Compound	Symmetry	Method	Average distance from Bi to its 2 nearest neighbors [Å]
orthorhombic Sr2CdBiSb	Cmc2_1, no. 36	DFT-HSE06	2.943